DFT results

[r2SCAN meta-GGA] CMoZr2 (P-6m2): enthalpy of formation = -0.3 eV/atom
[HSE06 hybrid DFT] Ba3Ca3SSe5 (Cm): enthalpy of formation = -2.2 eV/atom
[r2SCAN meta-GGA] As2CdSr2 (Cmc2_1): enthalpy of formation = -1.2 eV/atom
[GGA-PBEsol] BeMg2CdTe4 (Cm): enthalpy of formation = -0.6 eV/atom
[r2SCAN meta-GGA] C2N2TaV3 (P3m1): enthalpy of formation = -0.7 eV/atom
[DFT-LDA] MoRuV2 (Fm-3m): enthalpy of formation = -0.2 eV/atom
[SevenNet-0 (machine-learned potential)] Cd2S3TeZn2 (Cm): enthalpy of formation = -0.6 eV/atom
[DFT-LDA] NaSbSr (F-43m): enthalpy of formation = -0.8 eV/atom
[vdW-DF3-opt1] SrZn2PbTeSe3 (Pm): enthalpy of formation = -0.8 eV/atom
[GGA-PBEsol] As2SiSr (I-42d): enthalpy of formation = -0.6 eV/atom
[PET-OMAD-S+D3(BJ) (machine-learned potential)] As4Ga4InP (R3m): enthalpy of formation = -0.2 eV/atom
[r2SCAN meta-GGA] C4CoHgN4SSe3 (P1): enthalpy of formation = 0.2 eV/atom
[r2SCAN+SOC] CMo4NSi2 (P-3m1): enthalpy of formation = -0.1 eV/atom
[r2SCAN meta-GGA] Lu6NbO12 (R-3): enthalpy of formation = -3.6 eV/atom
[rVV10] Ge2SSeTe2 (P3m1): enthalpy of formation = 0.0 eV/atom
[r2SCAN meta-GGA] MgTe2Zn (R3m): enthalpy of formation = -0.8 eV/atom